Calculated properties

RuCuBr6 in C2/m | HSE06 | calculated least direct gap: 1.44 eV
C9H16N2O6 in Cc | r²SCAN+rVV10 | mean Bader basin volume (C): 6.7 Å³ | mean Bader basin volume (H): 4.6 Å³ | mean Bader basin volume (O): 17.1 Å³ | mean Bader basin volume (N): 13.8 Å³
MnCuTl2S4 in Fddd | r²SCAN shifted to the HSE06 gap | refractive index at long wavelengths: 3.06 | electronic permittivity: 9.39 | refractive index at 589 nm: 2.79 | birefringence at long wavelengths: 0.472 | birefringence at 589 nm: 0.558 | onset of direct absorption at 1 per μm: 1.13 eV
AlInSc2 in P4/mmm | r2SCAN | volume: 20.8 Å³/atom